When Ba2SrCaSe2S2 (P2/m) is calculated with r²SCAN-L, the direction-averaged hole mass mh (harmonic mean) is 0.600 m0.